1. Cs₂AuH₅ (space group I4mm), -3% (001) biaxial strain, out-of-plane dimension fixed: DFT-PBEsol calculated E_gap 1.1 eV
2. CsScCdF₆ (space group P312): DFT-PBEsol calculated E_gap 5.2 eV
3. RbKCl2F12 (space group R-3), -1% biaxial strain in the (11-20) plane: DFT-HSE06 calculated E_gap 4.6 eV
4. Ti₄SnS₆Se₄ (space group P3m1), under 0.5 GPa pressure: r2SCAN+rVV10 calculated E_gap 0.0 eV